First-principles data

| Crystal | Case | Functional | Cu-Cl distance (breaking bond) [Å] | Cu-Cl Mayer bond order (breaking bond) | Ge-Cl distance (forming bond) [Å] | Ge-Cl Mayer bond order (forming bond) |
|---|---|---|---|---|---|---|
| transition state of the gas-phase abstraction CuCl + GeH3 → Cu + GeH3Cl | reaction path with 2S+1 = 2 | ωB97X-D3(BJ) | 2.28 | 0.51 | 2.41 | 0.56 |